{"formula": "amorphous Al2O3 on an amorphous InGaZnO4 substrate", "case": "In atom (bonded to 5 O at 2.12 to 2.35 Å and 1 N at 2.26 Å; bonded to the added N; 1.0 Å into the amorphous InGaZnO4 from the interface) at an O vacancy with added NH (charge +2; 1.4 Å into the amorphous InGaZnO4 from the interface) in a stack", "xc": "r²SCAN ΔSCF on HSE06 geometries", "remark": "atoms' shifts narrowly missed their lab check; one small model of the interface; includes a wider rearrangement of the stack; the passivant doesn't stay bonded at the defect", "In 3d XPS peak shift toward higher binding energy from the average position inside the amorphous InGaZnO4 before the defect is introduced [eV]": 0.15}
{"formula": "bare (0001) face of ruthenium", "case": "reaction CoCp(CO)2 → Co(C5H5)(CO)* + CO* (CoCp(CO)2 = dicarbonyl(cyclopentadienyl)cobalt) at a full inhibitor layer of acetylacetone (enol) (bound by Hacac → C5H7O2* + ½ H2; 2.5 per nm²), less one molecule per cell,, 1.57 nm² supercell", "xc": "rev-vdW-DF2//r²SCAN+rVV10", "remark": "not checked against measurements; from a constrained structure, not a true saddle", "ETS relative to the separated reactants [eV]": -2.09}
{"formula": "one Ne atom on free-standing monolayer h-BN with a triangular nine-atom hole (six B and three N) whose 9 rim atoms each carry one H", "xc": "r²SCAN+rVV10", "zero-point vibrational energy (ZPVE) correction at the penetration transition state, referenced to the free gas [eV]": 0.013}
{"formula": "gas-phase reaction PH3 → PH + H2", "xc": "PBE0-D3(BJ)", "remark": "not checked against measurements", "reaction enthalpy at 298 K [kJ mol⁻¹]": 233.3, "entropy of reaction, ΔS_rxn (T = 298 K, P = 1 bar) [J/(mol K)]": 116}
{"formula": "MoFCl4 + F channel of gas-phase MoF2Cl4 dissociation", "xc": "B2GP-PLYP-D3(BJ)//ωB97X-D3(BJ)", "remark": "not checked against measurements", "dissociation energy at 0 K [eV]": 3.07}
{"formula": "bare NiSi(010), in the setting Pnma, whose b is the shortest axis", "case": "C atom (bonded to 2 C and O, and to Si of the surface) of intact adsorbed acetylacetone (enol), coverage 0.89 per nm²", "xc": "RPBE ΔSCF on r²SCAN+rVV10 geometries", "remark": "not checked against measurements; the thin slab distorts; the surface is metastable, as it has a lower form", "core-level C 1s binding-energy shift (relative to C bonded to O and 2 C in gaseous Hacac, 1.25, 1.43 and 1.50 Å from its heavy neighbours, after adding the adsorbate-free surface's work function) [eV]": -2.05}
{"formula": "(2×1) reconstruction of clean Si(001)", "case": "band of the bend of SiH bonded to three Si (2 modes per cell) at the reacting site after the step NH3(g) → NH2* + H* (at the two atoms of one dimer (bare Si and bare Si)), cell area 2.4 nm²", "xc": "DFT (PBEsol)", "remark": "not checked against measurements; the product may have lower forms", "absolute IR intensity A per cell (E-field perpendicular to the surface) [km/mol]": 0.3}
{"formula": "amorphous phase of In-Ga-Zn-O with 1:1:2 cation stoichiometry", "case": "Zn atom (bonded to 5 O; 2.53 Å from the defect) at interstitial H (charge -1; as a hydroxyl; nearest metals Zn at 2.5 Å, In at 2.6 Å, Zn at 2.6 Å, Zn at 2.9 Å and Zn at 3.0 Å)", "xc": "HSE06 on r²SCAN geometries", "remark": "such values missed their lab check; a learned potential made the glass; it may ionize in a larger cell; metals trap two of the electrons, and in HSE06 such forms are almost never as stable as charge +1; includes a lasting rearrangement of the glass; the sign means little, as η is near 1", "⁶⁷Zn quadrupolar coupling constant C_Q [MHz]": 11.7}
{"formula": "amorphous SiO2 surface carrying 4.1 × 10¹⁴ OH/cm²", "case": "band of the bend of OH bonded to Si (mixed with the Si-O stretch of OH bonded to Si; motion of the slab's own bonds; the 3rd highest in wavenumber of 3 such; one mode per cell) at the reacting site after the step O-H* + SiH3(NiPr2) → O-SiH3* + HNiPr2, cell area 1.5 nm²", "xc": "DFT (PBEsol)", "remark": "not checked against measurements; one small patch, and a learned potential made the glass; the product may have lower forms; less sure, as it couples to atoms that were held; rough, from few k-points", "per-cell infrared absorption intensity summed over x and y in the surface plane [km/mol]": 410}
{"formula": "TiF4 + BH3 → TiHF3 + BH2F (gas-phase ligand exchange)", "xc": "collision-limit rate theory on CCSD(T)//ωB97X-D3(BJ)", "remark": "not checked against measurements; no saddle was found, and the real rate may be far lower", "decadic logarithm of an upper limit on the reaction rate constant in cm³ per molecule per second at 100 °C in the high-pressure limit": -14.5, "decadic logarithm of an upper limit on the reaction rate constant in cm³ per molecule per second at 200 °C in the high-pressure limit": -13.1, "decadic logarithm of an upper limit on the reaction rate constant in cm³ per molecule per second at 300 °C in the high-pressure limit": -12.2, "decadic logarithm of an upper limit on the reaction rate constant in cm³ per molecule per second at 400 °C in the high-pressure limit": -11.5}
{"formula": "CoSi2", "sg": "Fm-3m", "case": "cubic fluorite, constant equitriaxial tension of 2 GPa plus stretching along [100], other σ components relaxed, Δσ and Δε taken from the equitriaxial state", "xc": "r2SCAN meta-GGA", "remark": "run without spin, though a magnetic state lies lower at the highest stress", "H(ε = 1%) − H(ε = 0) in tension [meV atom⁻¹]": 0.5, "H(ε = 2.5%) − H(ε = 0) in tension [meV atom⁻¹]": 3.0, "H(ε = 5%) − H(ε = 0) in tension [meV atom⁻¹]": 11.6, "H(ε = 7.5%) − H(ε = 0) in tension [meV atom⁻¹]": 25.0, "H(ε = 10%) − H(ε = 0) in tension [meV atom⁻¹]": 42.6, "H(ε = 12.5%) − H(ε = 0) in tension [meV atom⁻¹]": 63.8}
{"formula": "antipolar orthorhombic (Pbca) ZrO2 with La on 6.25% of the cation sites and Ta on 6.25% of the cation sites", "case": "stress-free, one quasi-random Zr28La2Ta2O64 cell", "xc": "r²SCAN+rVV10", "average Bader charge per La atom [e]": 2.15, "average Bader charge per Zr atom [e]": 2.69, "average Bader charge per Ta atom [e]": 3.04, "average Bader charge per O atom [e]": -1.34}
{"formula": "substitutional rhenium on an ruthenium site in a-Ru50Ta50", "case": "mean value over the sites sampled", "xc": "PBEsol on r²SCAN geometries", "remark": "the same calculation in r2SCAN missed its lab check; a learned potential made the glass; only 2 sites gave a value; sites were chosen for an easy hop of the host's atom", "Q − Q_self for the vacancy hop, with Ru as the self-diffusing atom (barrier difference less binding) [eV]": 0.16}
{"formula": "an O vacancy holding two H in amorphous Ga-Zn oxide (Ga:Zn = 2:1)", "case": "mean over sites", "xc": "HSE06 (relaxed in HSE06)", "remark": "a learned potential made the glass; not checked against measurements; the RPA puts such levels lower in energy", "charge-state transition level (0/2+) under the CBM [eV]": 0.09, "energy separation EC − ET for the +2/0 transition, each charge state having made any downhill hop [eV]": 0.14}
{"formula": "bixbyite In2O3", "sg": "Ia-3", "case": "vacancy–hydrogen complex (V_O–H_i), net spin moment: 1 μB for charge +2, 0 μB for charge +1, metastable defect configuration for charge +1", "xc": "HSE06 hybrid DFT", "remark": "one charge is never the lowest (negative U); the pair isn't bound at some charges", "charge-state transition level (+/2+) referenced to the VBM [eV]": 2.42, "charge-state transition level (+/2+) under the CBM [eV]": 0.18}
{"formula": "Ir", "sg": "Fm-3m", "case": "shear plane (111), shear direction [-1-12], remaining stresses zero", "xc": "RPBE", "remark": "the same calculation in r2SCAN missed its lab check; in r2SCAN an instability sets in before the peak", "ideal shear strength (ISS) taken as the first peak in true stress [GPa]": 26.8}
{"formula": "polar orthorhombic HfO2 (space group 29) with cation-site Ca at 6.25% and compensating O vacancies on 3.12% of the O sublattice", "case": "(001) layer strained biaxially by -2%, random alloy modelled by a single Hf30Ca2O62 SQS, no domain walls, long axis as 1 and polarization direction as 3, fluorite taken as the nonpolar reference", "xc": "DFT (PBEsol)", "remark": "not checked against measurements", "C44 [GPa]": 86, "C55 [GPa]": 85, "C66 [GPa]": 122}
{"formula": "the gas-phase reaction [Sc(tBu)3]2 → 2 Sc(tBu)3", "xc": "a collision-limit estimate on ωB97M(2)//PBE0-D3(BJ)", "remark": "not checked against measurements; the functionals disagree widely; a species has a lower, rearranged form", "log₁₀ of the upper-bound high-pressure-limit rate coefficient in s⁻¹ at 200 °C": 6.9, "log₁₀ of the upper-bound high-pressure-limit rate coefficient in s⁻¹ at 300 °C": 9.5, "log₁₀ of the upper-bound high-pressure-limit rate coefficient in s⁻¹ at 400 °C": 11.3}
{"formula": "NiAl", "sg": "Pm-3m", "case": "under [211] uniaxial tensile stress", "xc": "r2SCAN meta-GGA", "relative change in volume ΔV/V0 under 15% tensile strain [%]": 4.8, "relative change in volume ΔV/V0 under 17.5% tensile strain [%]": 5.5, "relative change in volume ΔV/V0 under 18.1% tensile strain [%]": 5.5, "relative change in volume ΔV/V0 under 18.8% tensile strain [%]": 5.7, "relative change in volume ΔV/V0 under 20% tensile strain [%]": 5.9, "relative change in volume ΔV/V0 under 21.3% tensile strain [%]": 6.1}
{"formula": "the reaction C2H2* → CHC* + H* on Cu(111)", "xc": "rev-vdW-DF2", "length of the breaking C-H bond in the transition state [angstrom]": 1.59, "magnitude of the imaginary frequency at the transition state in the rigid-slab approximation [cm^-1]": 1138, "q_Bader(ads) at the TS [e]": -0.70, "zero-point vibrational energy correction to the forward reaction barrier [eV]": -0.20}
{"formula": "one added water molecule (whole or as two hydroxyls) in amorphous In-Zn oxide (In:Zn = 2:1)", "case": "at a site beside a void where it rests at charge 0 as two hydroxyls, with O bonded to Zn at 2.00 Å, In at 2.17 Å, In at 2.56 Å, and O bonded to Zn at 1.93 Å, Zn at 1.98 Å, In at 2.55 Å, Fermi level at the conduction band minimum, against water vapour", "xc": "HSE06 (relaxed in HSE06)", "remark": "a learned potential made the glass; not checked against measurements, and a related check on crystals missed; without dispersion; one site in one model", "E_f (q = 0) [eV]": -1.17}
{"formula": "bare (110) face of tungsten", "case": "reaction Hf(NEtMe)4 → C12H31HfN4* + H* (by C-H scission; Hf(NEtMe)4 = tetrakis(ethylmethylamido)hafnium) at a full inhibitor layer of butanal (bound by butanal → C4H7O* + ½ H2; 4.0 per nm²), 1.48 nm² supercell", "xc": "rev-vdW-DF2//r²SCAN+rVV10", "remark": "not checked against measurements", "energy change of reaction from isolated reactants to adsorbed products [eV]": 1.05}
{"formula": "4H-SiC(11-20), otherwise H-terminated", "case": "reaction PH2* → PH* + H* (decomposition of an adsorbed fragment; the group's H moves to a surface C atom that is bonded to its site) at two bonded surface atoms (Si-PH2 and bare C), 1.07 nm² surface cell", "xc": "transition-state theory on rev-vdW-DF2//r²SCAN+rVV10", "remark": "r2SCAN+rVV10 missed its lab check on barriers", "log10 of the rate constant in s⁻¹ at 1100 °C": 9.8, "log10 of the rate constant in s⁻¹ at 1350 °C": 10.3, "log10 of the rate constant in s⁻¹ at 1600 °C": 10.7}
{"formula": "gaseous Mo(NtBu)(NMe2)⁺", "case": "triplet, cation of: (tert-butylimido)(dimethylamido)molybdenum", "xc": "B2GP-PLYP-D3(BJ)//ωB97X-D3(BJ)", "remark": "the singlet is spin-contaminated, so the true gap may differ much; a ground state's spin is unsure; spin-contaminated", "singlet energy relative to the triplet (without ZPE) [eV]": -0.02}